DFT results

formula & system & method & remark & Gibbs energy of the sixth transition state relative to the separated reactants (Si-O breaks, 25 °C) [kJ/mol] \\
\hline
the aqueous oxidation of the Si-Si bond of SiF3-SiF3 (a cluster model of silicon) by H2O2 & 3 further explicit waters, etchant at 1 mol/L, multistep oxidation & LC-ωPBE-D3(BJ)/SMD//B3LYP-D4 & this method missed its lab check; no saddle was found, so a constrained structure stands in for it & 2.9 \\